Calculated properties

Compound	Space group	System	Method	Result
AuKPuS$_{3}$	No. 63	197Au Mössbauer spectrum	r2SCAN+rVV10	quadrupole splitting ΔE$_{Q}$ of Au -2.79 mm/s; gold electric field gradient (V$_{zz}$) -25.9 ×10²¹ V/m²; asymmetry parameter η of the Au EFG tensor 0.31
Al$_{2}$Au$_{2}$Bi	No. 139	197Au Mössbauer spectrum	r2SCAN	quadrupole splitting ΔE$_{Q}$ of Au -1.56 mm/s; gold electric field gradient (V$_{zz}$) -14.7 ×10²¹ V/m²; asymmetry parameter η of the Au EFG tensor 0.00
Al$_{2}$Co$_{3}$Ir$_{2}$Ti	No. 115	193Ir Mössbauer spectrum	r2SCAN	quadrupole splitting ΔE$_{Q}$ of Ir 0.74 mm/s; iridium electric field gradient (V$_{zz}$) 4.67 ×10²¹ V/m²; asymmetry parameter η of the Ir EFG tensor 0.36
AcCoIrO$_{6}$	No. 149	193Ir Mössbauer spectrum	r2SCAN	quadrupole splitting ΔE$_{Q}$ of Ir 1.64 mm/s; iridium electric field gradient (V$_{zz}$) 10.6 ×10²¹ V/m²; asymmetry parameter η of the Ir EFG tensor 0.00
BaIrSr$_{2}$	No. 8	193Ir Mössbauer spectrum	r2SCAN+rVV10	quadrupole splitting ΔE$_{Q}$ of Ir -0.80 mm/s; iridium electric field gradient (V$_{zz}$) -5.11 ×10²¹ V/m²; asymmetry parameter η of the Ir EFG tensor 0.34
MgIrAs	P-62m	193Ir Mössbauer spectrum	r2SCAN	quadrupole splitting ΔE$_{Q}$ of Ir 1.25 mm/s; iridium electric field gradient (V$_{zz}$) 7.01 ×10²¹ V/m²; asymmetry parameter η of the Ir EFG tensor 1
Au$_{3}$FrS$_{2}$	No. 164	197Au Mössbauer spectrum	r2SCAN+rVV10	quadrupole splitting ΔE$_{Q}$ of Au -5.17 mm/s; gold electric field gradient (V$_{zz}$) -48.5 ×10²¹ V/m²; asymmetry parameter η of the Au EFG tensor 0.14
Ag$_{2}$Ba$_{8}$Ir	No. 12	193Ir Mössbauer spectrum	r2SCAN+rVV10	quadrupole splitting ΔE$_{Q}$ of Ir -0.76 mm/s; iridium electric field gradient (V$_{zz}$) -4.65 ×10²¹ V/m²; asymmetry parameter η of the Ir EFG tensor 0.61
IrNdP	No. 109	193Ir Mössbauer spectrum	r2SCAN	quadrupole splitting ΔE$_{Q}$ of Ir 6.08 mm/s; iridium electric field gradient (V$_{zz}$) 39.2 ×10²¹ V/m²; asymmetry parameter η of the Ir EFG tensor 0.19
Fe$_{3}$IrNi$_{4}$	No. 12	193Ir Mössbauer spectrum	r2SCAN	quadrupole splitting ΔE$_{Q}$ of Ir 0.83 mm/s; iridium electric field gradient (V$_{zz}$) 4.99 ×10²¹ V/m²; asymmetry parameter η of the Ir EFG tensor 0.68
IrRh$_{2}$W	No. 63	193Ir Mössbauer spectrum	r2SCAN	quadrupole splitting ΔE$_{Q}$ of Ir -0.90 mm/s; iridium electric field gradient (V$_{zz}$) -5.75 ×10²¹ V/m²; asymmetry parameter η of the Ir EFG tensor 0.33
AuGaZr$_{2}$	No. 123	197Au Mössbauer spectrum	r2SCAN	quadrupole splitting ΔE$_{Q}$ of Au -1.80 mm/s; gold electric field gradient (V$_{zz}$) -17.0 ×10²¹ V/m²; asymmetry parameter η of the Au EFG tensor 0.00